DFT results

(110) AlZn₂AgTe₄ surface (I4̄2m) by r²SCAN+rVV10 → surface energy 0.4 J/m2
VMgO₃ (Pnma) by DFT (HSE06) → HSE06 starting-point band gap for G0W0 2.03 eV
NbSi (Cmcm) by r2SCAN → ΔHf -0.6 eV per atom
(310) Ga₃Fe₂Mn surface (C2/m) by r2SCAN → vacuum work function 4.6 eV